DFT results

When the aqueous cleavage of the Ta-O bond of TaO(OH)2-OTaO(OH)2 (a cluster model of Ta2O5) by HF (1 further explicit water, etchant at 1 mol/L, a path on which the metal first binds the new group) is calculated with ωB97M-V/SMD//B3LYP-D4 (remark: this method missed its lab check; includes the metal's uptake of water; the metal may hold too few waters; forms with a further bridge, which can be much lower, were left out), the electronic energy of the entrance-channel complex relative to the separated-reactant asymptote is -56.2 kJ/mol, the electronic energy of TS1 (Ta–F bond formation and H transfer) relative to the separated reactants is -47.3 kJ/mol, the electronic energy change from separated reactants to the intermediate in which the metal has gained a ligand other than water and the bond is still intact is -130.5 kJ/mol, the electronic energy of TS2 (Ta-O bond cleavage) relative to the separated reactants is -66.0 kJ/mol and the product complex (PC) electronic energy relative to infinitely separated reactants is -76.7 kJ/mol.
When HF-mediated Si–O bond cleavage of Si(OH)F2-OH in water (3 further explicit waters, etchant at 1 mol/L, associative path) is calculated with ωB97M-V/SMD//B3LYP-D4 (remark: this method missed its lab check), the electronic energy of the entrance-channel complex relative to the separated-reactant asymptote is -32.4 kJ/mol and the product complex (PC) electronic energy relative to infinitely separated reactants is -39.3 kJ/mol.
When the aqueous cleavage of the Si-O bond of Si(OH)3-OB(OH)3⁻ (a cluster model of borosilicate glass) by OH⁻ with N(CH3)4⁺ (3 further explicit waters, etchant at 1 mol/L, its parts already together, associative path) is calculated with ωB97M-V/SMD//B3LYP-D4 (remark: this method missed its lab check), the electronic energy of the entrance-channel complex relative to the separated-reactant asymptote is -84.0 kJ/mol, the electronic energy of TS1 (Si–O bond formation and H transfer) relative to the separated reactants is -31.3 kJ/mol, the relative electronic energy of the adduct intermediate (separated reactants set to zero) is -59.5 kJ/mol, the E_elec(TS2, Si–O breaking and H transfer) − E_elec(separated reactants) is -30.8 kJ/mol and the product complex (PC) electronic energy relative to infinitely separated reactants is -85.9 kJ/mol.
We ran ωB97M-V/SMD//B3LYP-D4 on Si–O bond scission in Si(CH3)(OH)2-OH, a molecular model of low-k organosilicate glass, via acidic hydrolysis with H3O⁺ in water (3 further explicit waters, etchant at 1 mol/L, associative path) (remark: this method missed its lab check; probably too high, as the hydronium must stay beside the bond) and found that its electronic energy of the entrance-channel complex relative to the separated-reactant asymptote is -39.5 kJ/mol, its electronic energy of TS1 (Si–O bond formation and H transfer) relative to the separated reactants is 11.0 kJ/mol, its relative electronic energy of the adduct intermediate (separated reactants set to zero) is -2.0 kJ/mol, its E_elec(TS2, Si–O breaking and H transfer) − E_elec(separated reactants) is 11.0 kJ/mol and its product complex (PC) electronic energy relative to infinitely separated reactants is -40.4 kJ/mol.